Calculated properties

At the DFT (PBE) level, a neutral F vacancy in BaZnPF (P4/nmm) (32-atom cell) shows an average outward movement of the atoms coordinating the defect site of -0.010 Å and a max. displacement of host atoms of 0.203 Å.

At the r2SCAN meta-GGA level, a neutral Ti-on-V antisite in Ti3V2Si3 (P63/mcm) (32-atom cell) shows an average outward movement of the atoms coordinating the defect site of 0.035 Å and a max. displacement of host atoms of 0.042 Å.

At the DFT (PBEsol) level, a v(N)⁰ center (site 1 of 2) in β-Si3N4 (28-atom supercell) shows an average outward movement of the atoms coordinating the defect site of -0.110 Å and a max. displacement of host atoms of 0.219 Å.

According to DFT (PBEsol), a v(C)⁰ center (next to 2 Nb and 4 Ti) in NbTiCN (I-4m2) (32-atom supercell) has an average outward movement of the atoms coordinating the defect site of 0.077 Å and a max. displacement of host atoms of 0.093 Å.

According to DFT (PBEsol), an Al(In)⁰ center in indium gallium aluminum oxide (InGaAl2O6) (R3) (40-atom supercell) has an average outward movement of the atoms coordinating the defect site of -0.162 Å and a max. displacement of host atoms of 0.234 Å.

At the DFT (PBEsol) level, a v(B)⁰ center (site 2 of 3) in GaB3As3Sb (Pmm2) (32-atom supercell) shows an average outward movement of the atoms coordinating the defect site of -0.107 Å and a max. displacement of host atoms of 0.185 Å.

At the DFT (PBEsol) level, a v(Si)⁰ center in TaSiC2 (P63mc) (32-atom supercell) shows an average outward movement of the atoms coordinating the defect site of 0.178 Å and a max. displacement of host atoms of 0.185 Å.

At the DFT (PBEsol) level, a neutral Al vacancy (site 1 of 2) in GaAl2N3 (P3m1) (24-atom cell) shows an average outward movement of the atoms coordinating the defect site of 0.227 Å and a max. displacement of host atoms of 0.234 Å.

At the DFT (PBE) level, a v(O)⁰ center (site 2 of 4) in LiNaI6O16 (P-4) (24-atom supercell) shows an average outward movement of the atoms coordinating the defect site of -0.057 Å and a max. displacement of host atoms of 0.540 Å.

At the r2SCAN meta-GGA level, a v(Ga)⁰ center (next to 4 As) in Ga5N2As3 (Cm) (30-atom supercell) shows an average outward movement of the atoms coordinating the defect site of -0.349 Å and a max. displacement of host atoms of 0.411 Å.

According to DFT (PBEsol), a v(Ga)⁰ center in GaInO3 II (30-atom supercell) has an average outward movement of the atoms coordinating the defect site of 0.110 Å and a max. displacement of host atoms of 0.118 Å.

At the DFT (PBEsol) level, a v(Ag)⁰ center in silver oxide (Ag2O3) (Fdd2) (30-atom supercell) shows an average outward movement of the atoms coordinating the defect site of -0.074 Å and a max. displacement of host atoms of 0.396 Å.

According to r²SCAN+D3(BJ), a Sn(Se)⁰ center (next to 3 Pt) in tin platinum selenide (SnPtSe4) (P-3m1) (24-atom supercell) has an average outward movement of the atoms coordinating the defect site of -0.001 Å and a max. displacement of host atoms of 0.201 Å.

At the DFT (PBEsol) level, a neutral O vacancy (site 1 of 3) in V6O7F5 (Amm2) (36-atom cell) shows an average outward movement of the atoms coordinating the defect site of -0.189 Å and a max. displacement of host atoms of 0.292 Å.

At the PBE+D3(BJ) level, a v(Pt)⁰ center (site 3 of 3) in Pt3SSe5 (P3m1) (36-atom supercell) shows an average outward movement of the atoms coordinating the defect site of 0.055 Å and a max. displacement of host atoms of 0.179 Å.

According to DFT (PBE), a C(Ge)⁰ center in Si4Ge3C (P-43m) (32-atom supercell) has an average outward movement of the atoms coordinating the defect site of -0.368 Å and a max. displacement of host atoms of 0.373 Å.

At the DFT (PBE) level, a v(Mo)⁰ center (site 1 of 2) in tungsten molybdenum nitride (WMo3N4) (P-3m1) (32-atom supercell) shows an average outward movement of the atoms coordinating the defect site of 0.029 Å and a max. displacement of host atoms of 0.174 Å.

According to DFT (PBEsol), a v(Co)⁰ center in spinel Cr2CoO4 (Fd-3m) (28-atom supercell) has an average outward movement of the atoms coordinating the defect site of 0.142 Å and a max. displacement of host atoms of 0.144 Å.

At the r2SCAN meta-GGA level, a neutral P-on-As antisite (site 3 of 3) in Ca2Be4As3P (P1) (50-atom cell) shows an average outward movement of the atoms coordinating the defect site of -0.065 Å and a max. displacement of host atoms of 0.066 Å.

According to DFT-LDA, a v(Si)⁰ center (next to 3 Ge, 3 Mo, 2 Si and 2 W) in MoW2GeSi5 (Fmm2) (27-atom supercell) has an average outward movement of the atoms coordinating the defect site of -0.014 Å and a max. displacement of host atoms of 0.197 Å.

At the r2SCAN meta-GGA level, a Cu(Al)⁰ center (next to 4 Al, 2 Cu and 6 Ta) in intermetallic TaCuAl (Amm2) (36-atom supercell) shows an average outward movement of the atoms coordinating the defect site of -0.019 Å and a max. displacement of host atoms of 0.122 Å.

At the DFT (PBEsol) level, a Ga(In)⁰ center (site 1 of 3) in aluminum indium gallium nitride (Al4In7GaN12) (P3m1) (24-atom supercell) shows an average outward movement of the atoms coordinating the defect site of -0.145 Å and a max. displacement of host atoms of 0.184 Å.

At the r2SCAN meta-GGA level, a v(Rh)⁰ center (next to 6 Al and 3 Th) in intermetallic ThRhAl (P31m) (27-atom supercell) shows an average outward movement of the atoms coordinating the defect site of -0.001 Å and a max. displacement of host atoms of 0.078 Å.

At the DFT (PBEsol) level, a v(Al)⁰ center (site 1 of 4) in intermetallic TiTaAl4 (Imma) (24-atom supercell) shows an average outward movement of the atoms coordinating the defect site of -0.049 Å and a max. displacement of host atoms of 0.138 Å.

At the r2SCAN meta-GGA level, a neutral Ta vacancy in VTaC2 (R-3m) (28-atom cell) shows an average outward movement of the atoms coordinating the defect site of 0.014 Å and a max. displacement of host atoms of 0.159 Å.

At the rev-vdW-DF2 level, a v(S)⁰ center (site 4 of 4) in titanium molybdenum sulfide (TiMo3S8) (P-6m2) (36-atom supercell) shows an average outward movement of the atoms coordinating the defect site of 0.006 Å and a max. displacement of host atoms of 0.082 Å.

According to DFT (PBE), a v(Ba)⁰ center (site 1 of 2) in barium tantalum titanium oxide (Ba3TaTi2O9) (P-3m1) (30-atom supercell) has an average outward movement of the atoms coordinating the defect site of 0.028 Å and a max. displacement of host atoms of 0.248 Å.

At the rVV10 level, a neutral C vacancy (site 2 of 2) in graphite (C) (P63/mmc) (36-atom cell) shows an average outward movement of the atoms coordinating the defect site of 0.053 Å and a max. displacement of host atoms of 0.053 Å.

According to PBE+D3(BJ), a S(Te)⁰ center (site 3 of 3) in Ga4Te3S (P3m1) (32-atom supercell at -2% (0001) epitaxial strain) has an average outward movement of the atoms coordinating the defect site of -0.092 Å and a max. displacement of host atoms of 0.095 Å.

According to DFT (PBE), a neutral N vacancy (next to 4 Ge) in Ge5SiN8 (R-3m) (28-atom cell) has an average outward movement of the atoms coordinating the defect site of -0.024 Å and a max. displacement of host atoms of 0.160 Å.

According to r2SCAN meta-GGA, a v(Nb)⁰ center in NbTaCN (R3m) (28-atom supercell) has an average outward movement of the atoms coordinating the defect site of 0.055 Å and a max. displacement of host atoms of 0.158 Å.

At the DFT (PBEsol) level, a v(Sn)⁰ center in tin phosphide (SnP3) (R-3m) (32-atom supercell) shows an average outward movement of the atoms coordinating the defect site of 0.017 Å and a max. displacement of host atoms of 0.070 Å.